amorphous InGaZnO$_4$, O atom (bonded to 3 In and 2 Ga; 3.87 Å from the defect) at interstitial H (charge +1; as a hydroxyl; nearest metals In at 2.5 Å, Ga at 2.6 Å, Ga at 2.7 Å, Zn at 2.7 Å and In at 3.0 Å) by r²SCAN (remark: not checked against measurements; a learned potential made the glass; without the cell's charged background, about 0.2 eV higher per unit of positive charge; with the core hole its sign may differ) => initial-state ΔBE(O 1s) vs. the O mean in the defect-free film 0.51 eV, defect-induced initial-state shift in the O 1s binding energy of the same atom 0.06 eV